{"compound": "rock-salt barium oxide", "method": "DD-r2SCANH with spin-orbit coupling", "computed E_gap [eV]": 4.24, "experimental value": "band gap 3.9 eV"}
{"compound": "BiTeF", "space_group": "P6₃mc", "method": "hybrid DFT (HSE06)", "computed E_gap [eV]": 1.58}
{"compound": "Al3AsO6", "space_group": "P-3", "method": "r2SCAN+rVV10", "computed E_gap [eV]": 4.34}
{"compound": "vanadium monoselenide (VSe)", "space_group": "P6₃/mmc", "method": "hybrid DFT (HSE06)", "computed E_gap [eV]": 2.73}
{"compound": "nickel selenate (NiSeO₄)", "space_group": "Cmcm", "method": "DFT (PBE)", "computed E_gap [eV]": 1.05}
{"compound": "Li₃CuS₂", "space_group": "Ibam", "method": "hybrid DFT (HSE06)", "computed E_gap [eV]": 3.36}
{"compound": "BaSrAuBi", "space_group": "F-43m", "method": "hybrid DFT (HSE06)", "computed E_gap [eV]": 0.70}
{"compound": "Cs₂(PF₆)I", "space_group": "P312", "method": "r2SCANh", "computed E_gap [eV]": 5.03}
{"compound": "ordered Sr₀.₅Ca₁.₅Pb", "space_group": "Pn-3m", "method": "hybrid DFT (HSE06)", "computed E_gap [eV]": 0.93}
{"compound": "Mo3TeSe4S", "space_group": "P3m1", "method": "hybrid DFT (HSE06)", "computed E_gap [eV]": 0.00}
{"compound": "Cs₄SnTe₂Se", "space_group": "Cm", "method": "r2SCAN+rVV10", "computed E_gap [eV]": 2.16}
{"compound": "BeThO₃", "space_group": "Pm-3m", "method": "hybrid DFT (HSE06)", "computed E_gap [eV]": 3.99}